DFT results

PBEsol ΔSCF on r²SCAN+rVV10 geometries gives a surface Hf atom (bonded to 6 O, and to O of the adsorbate; 1.2 Å below the adsorbate-free surface's top heavy atom) beside reacted tBuOH (split into C4H9O (on Hf) and H (on O)) on bare monoclinic HfO2(-111) (coverage 0.76 per nm²) (remark: its lab check passed, but had no case like this; other products may be lower; less sure for a transition metal in a compound) a Hf 4f7/2 binding energy shift relative to the substrate peak of -0.37 eV.